DFT results

r²SCAN predicts that Ag$_4$AuZn$_2$ (Pbam, orthorhombic) has an Ag-4d N(E$_F$) per eV per Ag atom of 0.037, an Au-5d N(E$_F$) per eV per Au atom of 0.055 and a Zn-3d N(E$_F$) per eV per Zn atom of 0.005. r2SCAN+rVV10 gives Rb4Ce3US8 (R-3m, rhombohedral) an opposite-spin valence band edge below the VBM of 2.57 eV and a width of the fully spin-polarized energy window above the CBM of 0.26 eV. r2SCAN+U gives Rb$_2$GaPuBr$_6$ (P2$_1$/c, monoclinic) an absolute value of the spin moment μ$_S$ at the Pu site (SOC included) of 4.64 μB. r²SCAN gives CeTcPH (P4/nmm, tetragonal) an absorption cross section per unit volume of a small sphere in water from 400 to 700 nm of 18 μm²/μm³ and an absorption cross section per unit volume of a small sphere in water from 700 to 1350 nm of 5.6 μm²/μm³. r²SCAN gives RbOsIrP$_2$ (I$\bar{4}$m2, tetragonal) a real part of the dielectric function at 633 nm of 12 and an imaginary permittivity ε″ at 633 nm of 10. r²SCAN gives CaAu4Al4 (P42/nmc) a mean net atomic charge of Ca from Bader analysis of 1.48 e, a mean net atomic charge of Au from Bader analysis of -2.11 e and a mean net atomic charge of Al from Bader analysis of 1.74 e. r²SCAN predicts that LiBiCuO$_3$ (P$\bar{1}$, triclinic) has a magnetic moment per atom of 0.00 Bohr magnetons per atom. r2SCAN+rVV10 predicts that K$_4$LaNp$_3$S$_8$ (R$\bar{3}$m, rhombohedral) has an atomic volume of 27.4 Å³ per atom.